DFT results

| formula | system | method | remark | stable charge across the gap of InAs [e] |
|---|---|---|---|---|
| near-interface oxygen vacancy in the Al₂O₃/In-terminated InAs(001) stack | 0.4 Å into the amorphous Al2O3 from interface 1, the upper cation-terminated (001) face of InAs against Al2O3 | DFT-r2SCAN | one site in one model; shallow levels aren't counted; includes a wider rearrangement of the stack; a lower structure may be missing | 2 |